Computed values

Task: estimate the rev-vdW-DF2 result for SiHCl* → SiCl* + H* on the Si-terminated tetragonal MoSi2(112) surface (remark: not checked against measurements; the surface itself rearranges).
Answer: energy of reaction with all species adsorbed separately -0.14 eV

Q: What does ωB97M-V//ωB97X-D3(BJ) give for gaseous InMe(OH2) (name: aqua(methyl)indium)?
A: The In 5p contribution to the orbital occupied by the extra electron in the fragmented anion is 97 % and the excess-electron orbital RMS radius, dissociated anion is 2.8 Å.

Task: estimate the ωB97X-D3(BJ) result for gaseous TeBr4 (name: tellurium tetrabromide).
Answer: Hirshfeld charge of the tellurium atom 0.54 e, lowest Hirshfeld partial charge on any Br atom -0.25 e and most positive Hirshfeld charge on a single Br atom -0.02 e

Task: estimate the r²SCAN result for the point defect Y(C) in 4H-carborundum (4H polytype, C k site, charge state +2, 1 unpaired electron, Y relaxed off-site).
Answer: Y displacement from the ideal lattice site 0.98 Å

Task: estimate the r²SCAN+rVV10//rev-vdW-DF2 result for an adlayer of C2H5 on Al-terminated γ-TiAl(110) (1.37 nm² cell) (remark: not checked against measurements; the slab's lower magnetic state isn't used).
Answer: ΔEf per adsorbate at 0.7 nm^-2 vs. CH4(g) and H2(g), mean 1.42 eV

Q: What does r²SCAN give for an O atom (bonded to 1 In, 1 Ga and 1 Zn; 3.70 Å from the defect) at interstitial H (charge +1; as a hydroxyl; nearest metals Zn at 2.5 Å, In at 2.7 Å, Ga at 3.2 Å, Ga at 3.4 Å and Zn at 3.5 Å) in a-InGaZnO4 (low density, 5.24 g/cc) (remark: not checked against measurements; a learned potential made the glass; without the cell's charged background, about 0.2 eV higher per unit of positive charge; with the core hole its sign may differ)?
A: The initial-state O 1s binding energy relative to the average for oxygen in the defect-free film is -0.09 eV and the initial-state O 1s core-level binding energy shift relative to the same atom in the defect-free structure is -0.15 eV.

Q: What does r²SCAN+rVV10 give for the reaction [C3H8N]* + HfCp(NMe2)3 → NMe2* + [C3H8N]Hf(C5H5)(NMe2)2* (HfCp(NMe2)3 = (cyclopentadienyl)tris(dimethylamido)hafnium) at a full inhibitor layer of trimethylamine (bound by NMe3 → C3H8N* + ½ H2; 3.2 per nm²) on clean Ru(0001) (supercell area of 1.57 nm²) (remark: not checked against measurements; an unconfirmed saddle)?
A: The saddle-point energy relative to the isolated reactants is 1.58 eV and the activation energy from the adsorbed state is 2.45 eV.

Task: estimate the PBE0-D4//rev-vdW-DF2 result for solid In(C6H13O)3(C7H10N2) (C6H13O has SMILES CCC(C)([O-])CC, C7H10N2 has SMILES CN(C)c1ccncc1) (molecular solid, P21/c, 4 f.u. per primitive cell) (remark: the same calculation in rev-vdW-DF2 missed its lab check on differences between like compounds).
Answer: static sublimation energy without vibrational contributions 169.9 kJ mol⁻¹, heat of sublimation at 298 K (approximated as static energy − 2RT) 164.9 kJ mol⁻¹ and DFT-D4 dispersion term in the electronic sublimation energy 176.5 kJ mol⁻¹

Task: estimate the r²SCAN+rVV10 result for GaEt3 adsorbed on hydroxylated monoclinic HfO2(-111), with 2.3 terminal OH and 2.3 bridging OH per nm² (non-dissociative adsorption, θ = 0.76 nm⁻²).
Answer: net QTAIM charge of the adsorbate -0.03 e and adsorbate-induced shift of the vacuum level 0.13 eV

Q: What does HISS give for interstitial Ir in alpha-quartz SiO2 in P3221 (net spin 1 μB at charge 0 and 0 μB at charge -1) (remark: such values missed their lab check)?
A: The vertical emission energy for radiative electron capture at charge state 0 is 1.43 eV, the vertical defect-to-conduction-band transition energy, initial charge -1 is 4.09 eV, the vertical emission energy for recombination of a valence band hole with the defect in charge state -1 is 4.88 eV and the vertical photoionization energy for hole emission from charge state 0 is 7.54 eV.

Task: estimate the HSE06 + transition-state theory with a kT/h prefactor result for a near-interface Si dangling bond with three C neighbours in SiO2 on the polar 4H-SiC surfaces (0.8 Å into the 4H-SiC from interface 1, the Si face, (0001), of 4H-SiC against SiO2, total charge 0, reaction: Si-H + H2O → Si-OH + H2) (remark: one path at one site in one model; not checked against measurements).
Answer: log10 of the zero-point-energy-corrected forward reaction frequency in Hz (s⁻¹) at 125 °C -11.1, log10 of the zero-point-energy-corrected forward reaction frequency in Hz (s⁻¹) at 400 °C -1.1, log10 k_−1 (k_−1 in s⁻¹, reverse step, ZPE-corrected) at 125 °C -13.9 and log10 k_−1 (k_−1 in s⁻¹, reverse step, ZPE-corrected) at 400 °C -2.7

Q: What does ωB97M-V//ωB97X-D3(BJ) give for the gas-phase dissociative ionization e⁻ + MoO2Cl2(py) → MoOCl2(py)⁺ + O + 2 e⁻ (py: pyridine) (remark: not checked against measurements)?
A: The thermodynamic threshold energy at 0 K is 12.34 eV.

Q: What does r²SCAN+rVV10 give for Ru_3 supported on non-terminated Si(100) with a p(2×2) buckled-dimer structure (lowest-energy structure found, surface reactions included) (remark: an atom lies within the surface; it reacts with the surface, and a lower structure may well be missing)?
A: The d_min(Ru-Ru) in the cluster is 2.93 Å, the d_min to surface Si is 2.30 Å, the Hirshfeld-partitioned net spin moment on the supported cluster is 0.0 μB and the E_adh (vs. isolated cluster at its as-adsorbed geometry, positive if bound) is 16.45 eV.

Q: What does ωB97M-V//ωB97X-D3(BJ) give for the gas-phase dissociative electron attachment e⁻ + CoH2Cl → CoHCl + H⁻ (remark: not checked against measurements; unsure, as CCSD(T) disagrees; a ground state's spin is unsure; a species has a lower, rearranged form)?
A: The thermodynamic threshold energy at 0 K is -0.07 eV.

Q: What does r²SCAN+rVV10 give for a free-standing (0001) film of 4 cation layers cut from wurtzite (P63mc) GaN (2×2 cell, with 3 × (F⁻ added on the positive face and H⁺ added on the negative face) per 35 Å² cell) (remark: not checked against measurements; sensitive to the arrangement of H; the k-mesh can miss a band edge)?
A: The electron affinity E_vac − EC (bulk EC, surface with positive bound polarization charge) is 5.27 eV and the electron affinity from the bulk CBM at the negative polar surface is 2.07 eV.

Q: What does LAK on r²SCAN geometries give for an O atom (bonded to 2 Ga and 1 Zn; 2.43 Å from the defect) at an O vacancy holding two H (charge 0; as two H on metals; the missing O was bonded to 3 Ga; nearest metals Ga at 1.6 Å, Ga at 2.2 Å, Ga at 3.1 Å, Zn at 3.2 Å and Ga at 3.3 Å) in amorphous Ga-Zn-O with Ga:Zn = 2:1 (remark: such values missed their lab check; a learned potential made the glass; the sign means little, as η is near 1)?
A: The C_Q(¹⁷O) is 3.27 MHz.

Q: What does DD-PBE0 give for interstitial H in amorphous In-Ga-Zn oxide (In:Ga:Zn = 4:1:1) (mean over sites) (remark: a learned potential made the glass; not checked against measurements; in r2SCAN it would probably ionise first at some sites)?
A: The smallest activation energy for an elementary H jump between metal cations, charge state -1 is 0.89 eV.

Task: estimate the LAK on r²SCAN geometries result for an O atom (bonded to 1 In and 3 Ga; 2.63 Å from the defect) at interstitial H (charge -1; as a hydroxyl; nearest metals Ga at 2.5 Å, In at 2.5 Å, Ga at 2.6 Å, Ga at 3.0 Å and Ga at 3.0 Å) in In-Ga-Zn oxide (amorphous, 2:3:1 metal atomic ratio) (remark: such values missed their lab check; a learned potential made the glass; it may ionize in a larger cell; metals trap two of the electrons, and in HSE06 such forms are almost never as stable as charge +1).
Answer: C_Q(¹⁷O) 3.41 MHz

Q: What does RPBE give for Re on Al's site in NiAl in Pm-3m (remark: it's magnetic in only some functionals)?
A: The m_loc(Re defect), sign relative to the total moment of the cell is 0.00 μB.

Q: What does optB88-vdW//rev-vdW-DF2 give for the surface reaction TaBr3(a) → TaBr2(a) + Br(a) on the N termination of ε-TaN(10-11) (remark: this method puts whole depositions too far uphill)?
A: The energy of reaction with all species adsorbed separately is -0.37 eV.

Task: estimate the r²SCAN result for a Ga atom (neighbours O at 1.85, 1.91 and 1.93 Å; nearest metal Zn at 2.96 Å; 1.78 Å from the defect) with the most spin in its sphere at an O vacancy (charge +1; the missing O was bonded to 1 In and 2 Ga; nearest metals Ga at 1.8 Å, Ga at 2.3 Å, In at 3.3 Å, In at 3.3 Å and Ga at 3.5 Å) in In-Ga-Zn oxide (amorphous, 1:2:1 metal atomic ratio) (remark: a learned potential made the glass; this form is never the stable one in HSE06).
Answer: s-orbital spin population in the atom's PAW sphere 0.182 electrons, spin-up minus spin-down p occupancy of the atom's PAW sphere 0.134 electrons and d-orbital spin population in the atom's PAW sphere -0.004 electrons

Task: estimate the ωB97X-D3(BJ) result for the transition state for HN(CH3)2 + Si(OCH3)(OSiH3)3 → Si(OH)(OSiH3)3 + N(CH3)3 in the gas phase (singlet path; second reactant: a molecular model of a methoxy group; surface modeled: silica).
Answer: d(H–N) of the breaking bond 1.01 Å, MBO of the breaking H–N bond 0.94, d(C–O) of the breaking bond 2.00 Å, MBO of the breaking C–O bond 0.38, incipient H–O bond distance 1.90 Å and MBO(H···O) for the bond being formed 0.04

Task: estimate the r²SCAN result for the point defect Si(B) in c-boron nitride (charge state +1).
Answer: Si displacement from the ideal lattice site 0.00 Å

Task: estimate the HSE06 ΔSCF on r²SCAN+rVV10 geometries result for a Br atom (bonded to Ti; one of 2 alike) of intact adsorbed TiBr4 on OH-terminated amorphous Al2O3 (7.2 OH nm⁻²) (at a coverage of 0.90/nm²) (remark: not checked against measurements; one small patch, and a learned potential made the glass; the surface is metastable, as it has a lower form; partly dissociated, with a bond stretched by over 18%; a bond of the surface opens).
Answer: Br 3d5/2 core-level shift (CLS) from the line of Br bound to Ti in gas-phase TiBr4 -2.93 eV